Computed values

compound	space group	system	method	remark	result
In2TeS	Pmn21	-	rMS-RPBEl	doubtful: the k-points may have missed a band edge, or a crossing of bands	mean electron effective mass 0.25 m_e
Fe3CoB4	Cm	-	PBEsol	-	density of states within about 0.4 eV of the Fermi level 0.768 states/eV per atom; spin polarisation near the Fermi level -41.81 %; shear modulus (Hill average) 102.0 GPa; Young's modulus (Hill average) 272.2 GPa; highest zone-centre vibration of the computed cell 676.8 cm⁻¹; largest spin moment on one atom 0.875 μB
fluorite-type CoSi2	Fm-3m	-	WC	-	density of states within about 0.4 eV of the Fermi level 0.373 states/eV per atom
InAl2As3	Pmn21	(100) surface, 12.3 Å film	HLE17	-	electron affinity 4.66 eV